First-principles data

| crystal | symmetry | case | functional | computed band gap [eV] |
|---|---|---|---|---|
| AgCu$_6$ | R$\bar{3}$, no. 148 | - | r2SCAN+SOC | 0.00 |
| Zr$_3$N$_2$(11$\bar{2}$0) slab | R3m, no. 160 | 8.0 Å thin film | HISS | 0.00 |
| Mg$_5$Rh$_6$Bi | Cmmm, no. 65 | - | r²SCAN | 0.00 |
| Hf$_3$TiIn(001) slab | Cmcm, no. 63 | 8.7 Å thin film | PBEsol | 0.00 |
| Cs2Hg2Br2I3Cl | Pm | - | HSE12 | 3.49 |
| Zn3Sb2 | P-1 | (100) surface, 8.4 Å film | HSE06 | 0.97 |
| AlSiP$_3$(001) slab | Pnma, no. 62 | 9.1 Å thin film | HSE03 | 0.62 |
| MgY$_2$Sc(110) slab | P4mm, no. 99 | 14.9 Å thin film | r²SCAN | 0.00 |